First-principles data

Formula & Space group & System & Theory & Remark & Result \\
\hline
one Sn adatom at the triangular-microfaceted B step of the Pt(111) surface & - & - & r2SCAN+rVV10 & this method missed its lab check on metal adatoms; the slab's magnetism may be an artefact & E_ads at the step foot (vs. free atom, negative = bound) -5.889 eV \\
indium gallium oxide (amorphous, 1 In per 1 Ga) & - & O atom (bonded to 2 In and 1 Ga; 3.17 Å from the defect) at an O vacancy holding one H (charge +1; as H on metal; the missing O was bonded to 1 In and 2 Ga; nearest metals Ga at 1.6 Å, In at 2.2 Å, Ga at 2.8 Å, In at 3.4 Å and Ga at 3.6 Å) & HSE06 on r2SCAN geometries & such values missed their lab check; a learned potential made the glass; includes a lasting rearrangement of the glass & electric quadrupole coupling constant C_Q of the O-17 nucleus 5.42 MHz \\
amorphous In-Ga-Zn oxide (In:Ga:Zn = 1:3:6) & - & O atom (bonded to 1 Ga and 3 Zn; 3.55 Å from the defect) at an O vacancy holding two H (charge +2; as one H on metal and a hydroxyl; the missing O was bonded to 4 Zn; nearest metals Zn at 1.8 Å, Zn at 2.1 Å, Zn at 2.7 Å, Zn at 2.9 Å and Ga at 3.5 Å) & r²SCAN & such values missed their lab check; a learned potential made the glass & electric quadrupole coupling constant C_Q of the O-17 nucleus 1.76 MHz; EFG tensor asymmetry 0.17 \\
HfSiO4 & I41/amd & H_i–B_Si center, charge -1, spin 1/2, about C1 symmetry, nucleus: O with 1 B at 1.44 Å and 2 Hf at 2.12 to 2.26 Å, 1.44 Å from the atom with the most spin & DD-PBE0 on HSE06 geometries & this charge is never the stable one & isotropic ¹⁷O hyperfine constant A_iso -39.7 MHz; ¹⁷O anisotropic HFCC A_aniso (A∥ = A_iso + 2A_aniso) -6.39 MHz; quadrupolar coupling constant χ of oxygen-17 -4.22 MHz; integrated spin magnetization in the atom's Voronoi volume 0.044 electrons \\
Ge dangling bond back-bonded to three O atoms near the GeO2/Ge(001) interface & - & 3.7 Å into the amorphous GeO2 from interface 2, total charge 0, reaction: Ge• + H2O → Ge-OH + H & HSE06 + transition-state theory with a kT/h prefactor & one path at one site in one model; the released atom ends up bonded, not free; not checked against measurements & zero-point-corrected log10 of the reverse reaction rate in s⁻¹ at 125 °C -6.4; zero-point-corrected log10 of the reverse reaction rate in s⁻¹ at 400 °C 1.7 \\
layered hexagonal (held flat) AlN with Ca on 6.25% of the cation sites and compensating vacancies on 2.08% of the N sites & - & stress-free, one quasi-random Al45Ca3N47 cell & DFT-LDA & not checked against measurements & ΔE relative to wurtzite 142.8 meV per formula unit \\
MoO2Cl2 adsorbed on Mo(321) already carrying 12.6 NH adsorbates per square nanometre & - & 1.11 nm² of surface per periodic cell & RPBE//rev-vdW-DF2 & the same calculation in rev-vdW-DF2 missed its lab check on clean surfaces; a bond is so stretched that an adsorbate may be little more than its pieces; it may split as it lands; an adsorbed state may be short-lived & shift in adsorption energy vs. the clean surface (positive if weaker) 2.39 eV \\
rhombohedral perovskite LaAlO3 & - & Pt_La & DD-RSH-CAM & spin-orbit coupling matters here, and is left out; less sure for a partly filled d or f shell; r2SCAN misplaces the host's 4f levels; the host's gap may be too wide & (−1/−2) double acceptor level above the valence band 3.84 eV; (−1/−2) double acceptor level below the conduction band 2.58 eV; (−2/−3) triple acceptor level above the valence band 4.89 eV; (−2/−3) triple acceptor level below the conduction band 1.53 eV \\